DFT results

Within sX-LDA, Y3AsS3 (Cm) (on the lattice of In3AsS3) is found to have a theoretical E_g^dir of 1.931 eV and a 50th-percentile optical transition energy of 5.193 eV.
Nb4VRh5 (P4/mmm, tetragonal) (-1.5% biaxial strain in the (001) plane) was studied in r²SCAN, where its DOS within ~0.2 eV of E_F equals 0.856 states/eV per atom and its mean in-plane stress (negative in compression) equals -5.843 GPa.